Relaxed structures from a DFT study of Na on Zn's site at the Te core of the 30° Shockley partial in ZnTe (F-43m)

They can include metastable forms and reference structures, such as a clean host or a free molecule. Learned potentials proposed many of the starting structures, and made any amorphous part.

The defect in the dipole's cell (NaTe288Zn287, net moment 1 μB), relaxed in r2SCAN:
576
Lattice="23.1802 -21.2111 1.0321 21.8721 21.2111 -1.1864 0 0 17.2967" pbc="T T T"
Te 11.867 10.154 -0.553
Zn 14.385 10.993 -0.456
Zn 29.39 11.064 -0.527
Te 29.389 13.685 -0.489
Te 16.935 6.583 -0.399
Zn 19.417 7.47 -0.351
Zn 26.928 7.525 -0.409
Te 19.416 10.129 -0.381
Te 26.909 10.158 -0.429
Zn 21.907 11.015 -0.374
Te 14.414 13.669 -0.443
Te 21.922 13.665 -0.351
Zn 16.927 14.536 -0.365
Zn 24.418 14.561 -0.381
Zn 24.524 3.977 -0.26
Te 24.457 6.618 -0.346
Te 24.456 17.204 -0.305
Zn 19.504 18.092 -0.262
Te 22.063 3.08 -0.232
Zn 17.079 3.921 -0.227
Zn 22.228 0.44 -0.065
Zn 29.669 0.506 -0.066
Te 14.701 2.917 -0.149
Te 27.241 -0.456 -0.05
Zn 19.896 -3.093 0.106
Zn 14.8 0.32 0.058
Te 17.423 -3.986 0.164
Zn 27.431 -3.108 0.153
Te 15.007 -7.513 0.348
Te 32.58 -3.909 0.28
Zn 12.47 -3.097 0.348
Zn 32.564 -6.606 0.374
Zn 10.017 -6.653 0.586
Te 10.004 -4.048 0.646
Zn 35.121 -3.139 0.649
Te 40.165 -4.014 0.744
Zn 5.084 -3.102 0.823
Te 42.821 -0.46 0.908
Te 35.361 -0.449 0.944
Te 5.171 -0.455 0.97
Zn 2.725 0.46 1.043
Zn 40.361 0.453 0.959
Te 40.546 3.097 1.176
Zn 5.467 3.976 1.3
Zn 35.689 4.102 1.328
Te 35.678 6.71 1.401
Zn 33.168 0.733 1.536
Te 10.714 2.998 1.521
Zn 8.116 7.455 1.455
Te 33.182 3.291 1.597
Zn 30.655 7.585 1.611
Te 30.652 10.201 1.62
Te 13.156 6.565 1.651
Te 28.196 6.649 1.749
Zn 15.654 7.442 1.744
Te 15.649 10.116 1.717
Zn 25.655 11.04 1.741
Zn 28.155 14.578 1.689
Zn 13.242 3.881 1.766
Zn 28.231 4.02 1.826
Te 20.71 6.608 1.823
Zn 23.19 7.499 1.814
Te 23.169 10.144 1.786
Zn 18.148 10.995 1.774
Te 18.173 13.656 1.796
Te 25.662 13.679 1.769
Zn 20.677 14.544 1.816
Te 18.373 3.065 1.949
Te 25.792 3.085 1.913
Zn 20.828 3.962 1.942
Te 20.729 17.197 1.891
Zn 23.235 18.103 1.871
Zn 11.176 0.362 2.003
Te 23.505 -0.455 2.112
Te 30.97 -0.438 2.123
Zn 18.52 0.426 2.111
Zn 25.966 0.448 2.091
Te 16.084 -0.525 2.213
Te 26.117 -18.105 2.292
Zn 21.181 -17.209 2.309
Te 21.173 -3.979 2.277
Te 28.734 -3.972 2.34
Zn 23.656 -3.099 2.266
Te 21.251 -14.566 2.385
Te 28.752 -14.577 2.399
Zn 23.76 -13.681 2.368
Te 23.777 -11.03 2.392
Zn 26.285 -10.16 2.41
Zn 18.785 -10.138 2.427
Te 18.751 -7.503 2.407
Te 26.271 -7.501 2.379
Zn 21.24 -6.621 2.36
Zn 28.777 -6.642 2.433
Zn 16.189 -3.144 2.357
Zn 31.24 -3.117 2.391
Zn 16.308 -13.642 2.472
Te 31.301 -11.072 2.5
Te 16.289 -11.016 2.508
Zn 13.757 -6.651 2.528
Te 13.719 -4.035 2.482
Zn 33.803 -10.176 2.618
Te 33.818 -7.493 2.565
Zn 11.282 -10.153 2.676
Te 11.27 -7.538 2.72
Zn 36.342 -6.671 2.745
Te 36.392 -3.995 2.815
Zn 8.808 -3.102 2.838
Zn 38.929 -3.13 2.91
Te 6.309 -4.003 2.955
Te 8.862 -0.473 3.034
Te 39.09 -0.465 3.104
Zn 6.436 0.492 3.117
Zn 36.662 0.507 3.13
Zn 44.073 0.453 3.087
Te 1.481 -0.453 3.194
Te 6.778 3.113 3.437
Zn 39.348 4.019 3.351
Te 36.845 3.128 3.463
Zn 9.382 3.933 3.594
Zn 34.43 7.579 3.587
Te 9.356 6.596 3.652
Zn 31.889 4.131 3.78
Te 31.927 6.733 3.756
Zn 11.888 7.431 3.792
Te 11.881 10.121 3.758
Zn 29.392 11.068 3.797
Te 29.392 13.691 3.836
Te 16.936 6.593 3.936
Zn 26.931 7.528 3.916
Te 19.412 10.127 3.943
Te 26.912 10.161 3.895
Zn 14.389 10.985 3.87
Zn 21.906 11.016 3.949
Te 14.413 13.659 3.88
Zn 24.419 14.564 3.941
Te 14.531 3.049 4.003
Te 29.495 3.125 3.993
Zn 17.018 3.94 4.047
Te 24.461 6.62 3.979
Zn 19.429 7.472 3.976
Te 21.922 13.666 3.972
Zn 16.925 14.528 3.959
Te 24.463 17.208 4.015
Te 22.089 3.075 4.114
Zn 24.545 3.981 4.075
Zn 19.5 18.087 4.062
Te 12.37 -0.497 4.335
Te 19.788 -0.464 4.289
Te 27.242 -0.454 4.274
Zn 14.813 0.433 4.326
Zn 22.249 0.434 4.266
Zn 29.67 0.507 4.258
Te 24.939 -3.977 4.444
Zn 19.915 -3.103 4.439
Te 22.389 -18.11 4.465
Zn 24.904 -17.212 4.461
Te 24.995 -14.562 4.528
Te 22.502 -7.501 4.526
Zn 24.998 -6.629 4.529
Te 17.448 -4.011 4.517
Zn 27.431 -3.106 4.475
Te 17.519 -14.557 4.621
Zn 20.021 -13.671 4.554
Zn 27.52 -13.695 4.562
Te 20.026 -11.03 4.584
Te 27.537 -11.033 4.581
Zn 22.525 -10.148 4.552
Te 30.057 -7.505 4.611
Zn 17.501 -6.64 4.583
Te 32.579 -3.91 4.605
Zn 12.46 -3.11 4.633
Zn 30.058 -10.187 4.655
Zn 15.04 -10.145 4.686
Te 15.014 -7.522 4.682
Zn 32.56 -6.607 4.702
Te 12.542 -11.015 4.82
Zn 10.022 -6.656 4.901
Te 10.008 -4.042 4.966
Zn 35.12 -3.141 4.974
Te 40.162 -4.02 5.068
Zn 5.094 -3.093 5.134
Te 42.812 -0.465 5.232
Te 5.206 -0.444 5.273
Te 35.362 -0.45 5.27
Zn 40.355 0.452 5.283
Zn 10.07 0.353 5.351
Zn 2.748 0.463 5.361
Te 40.537 3.096 5.499
Zn 5.535 3.97 5.609
Zn 35.691 4.101 5.654
Te 35.679 6.709 5.727
Te 10.585 2.987 5.781
Zn 8.123 7.443 5.83
Zn 33.17 0.733 5.86
Te 33.183 3.291 5.923
Zn 30.658 7.588 5.934
Te 30.655 10.204 5.944
Te 13.124 6.525 5.993
Te 15.639 10.098 6.045
Zn 28.145 14.57 6.014
Zn 13.149 3.825 6.084
Te 20.706 6.604 6.149
Te 28.199 6.651 6.073
Zn 15.63 7.421 6.085
Zn 23.189 7.494 6.138
Te 23.164 10.138 6.109
Zn 18.141 10.984 6.102
Zn 25.651 11.034 6.065
Te 18.17 13.648 6.121
Te 25.654 13.672 6.092
Zn 20.674 14.54 6.14
Te 18.31 3.068 6.232
Te 25.805 3.084 6.243
Zn 20.784 3.958 6.246
Zn 28.242 4.022 6.153
Te 20.729 17.193 6.213
Zn 23.236 18.101 6.19
Te 23.515 -0.459 6.445
Te 30.97 -0.435 6.447
Zn 18.511 0.428 6.427
Zn 25.974 0.446 6.421
Te 16.057 -0.474 6.495
Te 26.161 -18.102 6.602
Zn 21.167 -17.207 6.63
Te 21.183 -3.984 6.61
Zn 23.664 -3.103 6.596
Te 21.246 -14.564 6.708
Te 28.76 -14.581 6.728
Zn 23.754 -13.675 6.689
Te 23.772 -11.026 6.715
Zn 26.278 -10.153 6.732
Te 18.759 -7.513 6.741
Te 26.268 -7.496 6.701
Zn 21.246 -6.626 6.689
Te 28.733 -3.968 6.662
Zn 16.162 -3.11 6.655
Zn 31.238 -3.113 6.713
Zn 16.31 -13.644 6.799
Te 31.303 -11.081 6.835
Te 16.291 -11.019 6.837
Zn 18.789 -10.146 6.757
Zn 13.755 -6.627 6.846
Zn 28.774 -6.637 6.751
Te 13.699 -4.008 6.803
Zn 33.809 -10.197 6.933
Te 33.82 -7.508 6.883
Zn 11.283 -10.143 6.999
Te 11.27 -7.526 7.044
Zn 36.34 -6.676 7.068
Te 36.392 -3.999 7.138
Zn 8.777 -3.1 7.138
Zn 38.928 -3.132 7.234
Te 6.289 -4.015 7.277
Te 39.09 -0.467 7.43
Zn 44.072 0.452 7.401
Te 1.481 -0.454 7.501
Te 8.893 -0.531 7.458
Zn 6.48 0.414 7.457
Zn 36.663 0.507 7.456
Zn 39.35 4.018 7.679
Te 6.76 3.061 7.776
Te 36.846 3.127 7.79
Zn 34.43 7.583 7.91
Zn 9.365 3.788 7.977
Te 9.363 6.51 8.001
Zn 31.892 4.133 8.106
Te 31.928 6.735 8.081
Zn 11.87 7.423 8.139
Te 11.874 10.114 8.08
Zn 29.39 11.065 8.12
Zn 26.929 7.525 8.239
Te 26.909 10.158 8.218
Zn 14.383 10.981 8.197
Te 14.412 13.657 8.203
Te 29.388 13.686 8.158
Te 14.49 3.018 8.274
Te 29.499 3.125 8.322
Te 16.927 6.582 8.264
Te 24.459 6.618 8.302
Zn 19.42 7.464 8.302
Te 19.408 10.121 8.268
Zn 21.902 11.011 8.273
Te 21.918 13.662 8.296
Zn 16.924 14.528 8.282
Zn 24.415 14.56 8.265
Te 24.454 17.204 8.339
Te 22.072 3.075 8.415
Zn 16.975 3.921 8.358
Zn 24.532 3.978 8.389
Zn 19.502 18.088 8.385
Te 12.312 -0.55 8.588
Te 19.773 -0.46 8.607
Te 27.247 -0.456 8.603
Zn 14.733 0.371 8.634
Zn 22.236 0.434 8.587
Zn 29.674 0.507 8.586
Te 22.387 -18.111 8.775
Zn 24.9 -17.21 8.752
Te 24.99 -14.56 8.844
Te 17.433 -3.994 8.819
Te 24.944 -3.979 8.774
Zn 19.905 -3.099 8.758
Zn 27.435 -3.109 8.803
Te 17.521 -14.559 8.947
Zn 20.024 -13.673 8.882
Zn 27.508 -13.684 8.876
Te 20.03 -11.033 8.913
Te 27.534 -11.024 8.898
Zn 22.528 -10.149 8.881
Te 22.506 -7.503 8.856
Te 30.055 -7.489 8.929
Zn 17.494 -6.626 8.9
Zn 25.003 -6.631 8.858
Te 32.579 -3.906 8.924
Zn 30.05 -10.164 8.97
Zn 15.038 -10.136 9.009
Te 15.007 -7.51 9.003
Zn 32.562 -6.601 9.014
Zn 12.465 -3.097 9.007
Te 12.542 -11.012 9.142
Zn 10.014 -6.649 9.228
Te 9.996 -4.043 9.285
Zn 35.12 -3.139 9.296
Te 40.164 -4.02 9.391
Zn 5.081 -3.099 9.461
Te 5.168 -0.452 9.593
Te 42.821 -0.463 9.555
Te 35.362 -0.449 9.593
Zn 40.362 0.452 9.607
Zn 2.719 0.46 9.677
Te 40.547 3.096 9.823
Zn 5.454 3.985 9.886
Zn 35.692 4.103 9.979
Te 35.679 6.711 10.051
Zn 8.105 7.478 10.116
Zn 33.17 0.734 10.186
Te 10.687 3 10.209
Te 33.185 3.292 10.249
Te 13.148 6.575 10.322
Zn 30.655 7.586 10.259
Te 30.652 10.202 10.268
Zn 28.147 14.57 10.337
Zn 13.214 3.887 10.416
Te 28.196 6.649 10.397
Zn 15.648 7.447 10.418
Te 15.648 10.119 10.37
Te 23.165 10.139 10.432
Zn 18.148 10.996 10.428
Zn 25.651 11.035 10.388
Te 18.174 13.657 10.445
Te 25.655 13.674 10.416
Te 18.319 3.07 10.527
Zn 28.232 4.021 10.476
Te 20.705 6.605 10.472
Zn 23.186 7.494 10.461
Zn 20.677 14.545 10.464
Te 20.73 17.197 10.538
Zn 23.236 18.104 10.517
Te 25.792 3.085 10.563
Zn 20.787 3.956 10.554
Zn 11.182 0.365 10.711
Zn 18.484 0.433 10.745
Zn 25.967 0.447 10.742
Te 16.034 -0.487 10.802
Te 23.507 -0.456 10.765
Te 30.973 -0.438 10.774
Te 26.11 -18.104 10.909
Te 21.176 -3.979 10.93
Zn 23.658 -3.1 10.918
Zn 21.181 -17.21 10.954
Te 21.252 -14.567 11.034
Te 28.746 -14.569 11.034
Zn 23.76 -13.681 11.016
Te 23.778 -11.03 11.042
Te 26.273 -7.501 11.03
Zn 21.242 -6.621 11.012
Te 28.736 -3.971 10.991
Zn 16.171 -3.109 10.978
Zn 31.242 -3.117 11.039
Zn 16.31 -13.642 11.122
Te 31.297 -11.055 11.14
Zn 26.286 -10.159 11.062
Zn 18.787 -10.139 11.079
Te 18.754 -7.504 11.059
Zn 28.778 -6.641 11.082
Te 13.709 -4.02 11.14
Te 16.29 -11.017 11.158
Zn 33.802 -10.168 11.243
Te 33.818 -7.487 11.198
Zn 13.752 -6.638 11.18
Zn 11.281 -10.147 11.323
Te 11.267 -7.531 11.365
Zn 36.343 -6.669 11.39
Te 36.394 -3.993 11.461
Zn 8.787 -3.127 11.483
Te 6.29 -4.012 11.6
Zn 38.931 -3.129 11.557
Te 8.819 -0.503 11.622
Zn 44.077 0.452 11.731
Te 1.487 -0.452 11.837
Te 39.093 -0.464 11.753
Zn 6.406 0.489 11.756
Zn 36.665 0.508 11.778
Te 6.674 3.116 12.041
Zn 39.353 4.019 12
Te 36.849 3.128 12.113
Zn 9.231 3.958 12.199
Zn 34.429 7.582 12.235
Te 9.351 6.619 12.289
Zn 31.888 4.133 12.43
Te 31.927 6.735 12.405
Te 11.87 10.175 12.387
Zn 29.39 11.067 12.444
Zn 11.887 7.498 12.461
Te 26.909 10.158 12.542
Zn 14.389 11.002 12.523
Te 14.417 13.675 12.527
Te 29.39 13.689 12.483
Te 14.551 3.067 12.556
Te 29.494 3.124 12.644
Te 16.939 6.599 12.591
Te 24.456 6.618 12.626
Zn 19.422 7.476 12.626
Zn 26.927 7.525 12.563
Te 19.416 10.133 12.593
Zn 21.908 11.018 12.597
Te 21.922 13.668 12.62
Zn 16.929 14.538 12.607
Zn 24.419 14.564 12.589
Te 22.06 3.079 12.738
Zn 16.991 3.931 12.651
Zn 24.522 3.977 12.713
Te 24.459 17.208 12.663
Zn 19.505 18.092 12.711
Te 19.763 -0.453 12.924
Te 27.242 -0.455 12.925
Zn 22.227 0.439 12.906
Zn 14.778 0.489 12.929
Zn 29.67 0.506 12.908
Te 12.32 -0.453 13.046
Te 22.394 -18.111 13.108
Zn 24.91 -17.213 13.095
Te 17.433 -3.992 13.145
Te 24.94 -3.977 13.096
Zn 19.902 -3.091 13.08
Zn 27.432 -3.107 13.126
Te 24.997 -14.564 13.174
Zn 20.024 -13.671 13.205
Zn 27.522 -13.701 13.209
Te 20.028 -11.03 13.234
Te 27.542 -11.037 13.229
Zn 22.528 -10.149 13.203
Te 22.504 -7.502 13.177
Zn 17.495 -6.622 13.224
Zn 25.001 -6.63 13.181
Te 17.522 -14.558 13.269
Zn 30.062 -10.184 13.307
Zn 15.039 -10.142 13.333
Te 15.012 -7.519 13.328
Te 30.06 -7.502 13.26
Zn 32.564 -6.608 13.345
Te 32.581 -3.91 13.252
Zn 12.444 -3.065 13.282
Te 12.54 -11.012 13.467
Zn 10.019 -6.651 13.548
Te 10 -4.04 13.614
Zn 35.121 -3.14 13.621
Te 40.166 -4.012 13.716
Zn 5.089 -3.096 13.784
Te 42.819 -0.461 13.88
Te 5.204 -0.45 13.926
Te 35.362 -0.448 13.917
Zn 40.36 0.454 13.931
Zn 9.881 0.319 13.956
Zn 2.749 0.459 14.01
Te 40.545 3.097 14.148
Te 10.239 2.894 14.33
Zn 5.506 3.964 14.262
Zn 35.692 4.102 14.302
Te 35.679 6.71 14.374
Zn 33.169 0.734 14.509
Zn 8.125 7.44 14.475
Te 33.184 3.291 14.571
Te 13.131 6.666 14.611
Zn 30.654 7.587 14.582
Te 30.652 10.204 14.592
Te 28.196 6.65 14.721
Zn 15.614 7.472 14.721
Te 15.662 10.144 14.693
Zn 25.649 11.03 14.713
Te 25.649 13.666 14.741
Zn 28.139 14.558 14.663
Zn 28.229 4.021 14.798
Te 20.705 6.605 14.795
Zn 23.185 7.493 14.786
Te 23.163 10.137 14.757
Zn 18.157 11.012 14.751
Te 18.181 13.67 14.77
Zn 20.683 14.552 14.789
Zn 23.241 18.106 14.843
Te 18.302 3.079 14.866
Te 25.79 3.085 14.884
Zn 20.771 3.954 14.884
Te 20.734 17.203 14.863
Na 12.961 3.707 14.953
Te 16.032 -0.461 15.118
Te 23.501 -0.453 15.086
Te 30.971 -0.438 15.096
Zn 18.482 0.442 15.066
Zn 25.963 0.447 15.065
Zn 23.655 -3.097 15.241
Te 26.139 -18.106 15.251
Zn 21.179 -17.209 15.28
Zn 23.759 -13.68 15.339
Zn 21.241 -6.619 15.335
Te 21.173 -3.977 15.252
Te 28.735 -3.97 15.313
Zn 16.152 -3.088 15.289
Te 21.251 -14.565 15.357
Te 28.76 -14.586 15.376
Zn 16.31 -13.644 15.447
Te 23.777 -11.03 15.364
Zn 26.285 -10.159 15.383
Zn 18.787 -10.139 15.402
Te 18.754 -7.504 15.383
Te 26.272 -7.501 15.351
Zn 28.777 -6.64 15.402
Te 13.694 -4.007 15.438
Zn 31.241 -3.117 15.363
Te 31.306 -11.08 15.485
Te 16.291 -11.019 15.483
Te 33.82 -7.495 15.533
Zn 13.75 -6.623 15.489
Zn 33.808 -10.183 15.583
Zn 11.28 -10.141 15.647
Te 11.267 -7.524 15.692
Zn 36.342 -6.669 15.717
Te 36.394 -3.992 15.787
Zn 8.758 -3.134 15.799
Te 6.272 -4.03 15.929
Zn 38.93 -3.128 15.882
Te 8.873 -0.58 16.138
Te 39.092 -0.463 16.078
Zn 6.477 0.394 16.123
Zn 36.664 0.508 16.103
Zn 44.078 0.453 16.053
Te 1.488 -0.451 16.157
Zn 39.353 4.018 16.326
Te 36.847 3.128 16.437
Te 6.68 3.047 16.456
Zn 9.265 3.773 16.576
Te 9.373 6.501 16.639
Zn 34.429 7.582 16.557
Te 31.926 6.734 16.728
Zn 11.884 7.47 16.738
Zn 31.887 4.132 16.752
Te 29.493 3.124 16.966
Te 12.354 -0.553 17.213
Te 19.764 -0.454 17.245
Te 22.393 -18.11 17.432
Zn 24.91 -17.214 17.419
Te 24.939 -3.978 17.418
Te 24.994 -14.564 17.497
Zn 20.025 -13.672 17.529
Zn 27.515 -13.696 17.529
Zn 22.528 -10.149 17.526
Te 22.504 -7.502 17.5
Zn 17.491 -6.618 17.544
Zn 25.001 -6.63 17.503
Te 17.522 -14.558 17.594
Te 20.029 -11.031 17.558
Te 27.539 -11.033 17.551
Zn 30.057 -10.172 17.623
Te 30.057 -7.495 17.582
Zn 15.038 -10.137 17.654
Te 12.54 -11.012 17.789
